First-principles data

In2Ga5P7 (Cm), Hf substituting for In (site 2 of 2), 1 in 4; WC (remark: doubtful: it includes the strain energy of another functional's geometry); substitution energy 0.18 eV
RuRhAl12 (Amm2), Vac_Al^{0} (next to 9 Al and 2 Ru), 28-site supercell; PBEsol; density of states within about 0.4 eV of the Fermi level 0.301 states/eV per atom